{"compound": "tetragonal F6OSr4", "space_group": "P42/nmc", "method": "r2SCAN", "∂Eg/∂p [meV/GPa]": 54.5, "computed V(dE_g/dV) [eV]": -3.82, "computed V(∂Eg^dir/∂V) [eV]": -3.82, "hydrostatic bulk modulus [GPa]": 70.2}
{"compound": "monoclinic Ba3Ga10GeO20", "space_group": "C2/m", "method": "r2SCAN", "∂Eg/∂p [meV/GPa]": 47.7, "computed V(dE_g/dV) [eV]": -5.79, "computed V(∂Eg^dir/∂V) [eV]": -5.83, "hydrostatic bulk modulus [GPa]": 121}
{"compound": "Sr3EuRhO6", "space_group": "R-3c", "method": "r2SCAN", "∂Eg/∂p [meV/GPa]": 7.9, "computed V(dE_g/dV) [eV]": -0.90, "computed V(∂Eg^dir/∂V) [eV]": -0.89, "logarithmic derivative of the magnetic moment with respect to volume": 0.07, "hydrostatic bulk modulus [GPa]": 114}
{"compound": "triclinic Fe5NbO24P6", "space_group": "P1", "method": "r²SCAN+U", "∂Eg/∂p [meV/GPa]": -30.3, "computed V(dE_g/dV) [eV]": 4.04, "computed V(∂Eg^dir/∂V) [eV]": 4.14, "logarithmic derivative of the magnetic moment with respect to volume": 0.00, "hydrostatic bulk modulus [GPa]": 133}